Simulation summary

r²SCAN+rVV10 gives orthorhombic Sr2MnSbSe5 [#36] a mean Bader charge on strontium atoms of 1.52 e, a mean Bader charge on manganese atoms of 1.08 e, a mean Bader charge on antimony atoms of 1.04 e and a mean Bader charge on selenium atoms of -1.03 e.